- Ca₂Cs₂AsSb in #99: DFT (r2SCAN) total (electronic + ionic) dielectric constant 10.9
- NiZnH₃ in #221: DFT-LDA electronic density of states near the Fermi level (within about 0.2 eV) 0.289 states/eV per atom
- BiSbTe2S in P2/m: r2SCAN+D4 hole eff. mass (directional harmonic avg.) 0.159 m0
- Cd₄Zn₂SeTe₅ in #156: hybrid DFT (HSE06) lattice parameter along the a axis 4.490 Å, c 22.07 Å, mass density 5.593 g/cm³, average nearest-neighbor distance ⟨dNN⟩ 2.701 Å, minimum distance from Cd to its nearest neighbors 2.711 Å, distance from Cd to its farthest first-shell neighbor 2.837 Å
- Pt₂FeMn in #119: DFT (PBEsol) magnetization M 0.12 μB per atom
- AgLuMg₂ in #216: optB86b-vdW volume 21.1 Å3/atom
- Al₃Ca₄LiN₆ in #229: hybrid DFT (HSE06) calculated energy band gap 0.76 eV
- A15 AuTa₃: HSE12s frequency of the lowest Γ-point optical mode (negative values denote imaginary frequencies) 81.63 cm^-1
- bismuth dioxide in #15, +2% uniaxial strain parallel to [001]: DFT (r2SCAN) strain-induced change in total energy 1.607 meV/atom, σ_uniaxial (tensile > 0) 1.669 GPa
- cubic niobium-tin: LAK electronic density of states near the Fermi level (within about 0.2 eV) 1.397 states/eV per atom
- KHClI in #6, under an applied pressure of 2 GPa: DFT (r2SCAN) mass density 3.059 g/cm³, average nearest-neighbor distance ⟨dNN⟩ 2.029 Å, minimum distance from K to its nearest neighbors 3.215 Å, distance from K to its farthest first-shell neighbor 3.484 Å, volume change -25.94 %
- Al₂Ge in #194: rev-vdW-DF2 electronic density of states near the Fermi level (within about 0.2 eV) 0.276 states/eV per atom
- HgCuNaGeSSe₃ in #1: hybrid DFT (HSE06) volume 25.1 Å3/atom
- LaAuSe2 in C2/m: LDA (VWN) calculated energy band gap 0.94 eV
- BeZn3S2Se2 in Amm2: PBEsol+U volume 18.8 Å3/atom
- GaCdAsSe in #160: DFT (r2SCAN) hole eff. mass (directional harmonic avg.) 0.105 m0
- Ir2SnPb3 in Pn-3m: GAM volume 25.5 Å3/atom
- ReLi₂Br₆ in #148: rVV10 (remark: not the ground state) B0 20 GPa
- Pb₇Pd₅ in #107: hybrid DFT (HSE06) calculated energy band gap 0.00 eV
- MoCs₂F₅ in #123, biaxially strained by -0.75% in the (001) plane: r2SCAN+SOC (remark: not the ground state) magnetization M 0.37 μB per atom
- ZnAgLiSiSe₃Te in #1: MACE-MPA-0 (machine-learned potential) VRH shear modulus G 14.36 GPa, Young's modulus (Voigt–Reuss–Hill average) 38.15 GPa, Poisson's ratio (Voigt–Reuss–Hill average) 0.328, isotropic aggregate VP 3.472 km/s, transverse elastic wave velocity in the polycrystal 1.757 km/s, ΘD (elastic) 199.1 K
- delafossite copper aluminum oxide in #166, +3% biaxial strain in (101̄0), no Poisson relaxation: hybrid DFT (HSE06) calculated energy band gap 3.07 eV
- SrLiP in #194: N12-SX calculated energy band gap 2.00 eV
- AlScIrPt in F-43m, on the lattice of MgScIrPt: hybrid DFT (HSE06) calculated energy band gap 0.00 eV
- YRbTe₂ in #166: PET-OMat-S (machine-learned potential) (remark: without LO-TO splitting) top zone-centre optical mode 172 cm^-1
- CuInGa4Te8 in P-42m: PET-OMAD-S (machine-learned potential) volume 29.9 Å3/atom
- sodium hexabromoplatinate(IV) in #148: DFT-LDA E_f -1.17 eV/atom [experiment: Na2PtBr6 (phase not stated): formation enthalpy -221.8 kcal/mol (298 K)]
- InScKCsCl₆ in #146: optB88-vdW E_f -2.15 eV/atom
- AlYSbAsO₈ in #119: HSE06+BSE ground-state direct-exciton binding energy 0.663 eV, index of refraction at 589 nm (excitons included) 2.044
- In2BiSbS2 in Cm: r2SCAN+rVV10 calculated energy band gap 1.05 eV
- V₅TiC₃ in #146: DFT (r2SCAN) volume 11.1 Å3/atom
- PbZrTeSe₆ in #8: DFT (r2SCAN) (remark: doubtful: the cell and its end members may not have kept one structure) enthalpy of mixing ΔH_mix from the C2/m end members Pb₂TeSe₆ and Zr₂TeSe₆ 55.60 meV/atom